DFT results

Li9Mn2P4H (I4/m) | r²SCAN+rVV10 | computed E_gap 1.79 eV
copper selenate (P21/m) | DFT-HSE06 | computed E_gap 3.75 eV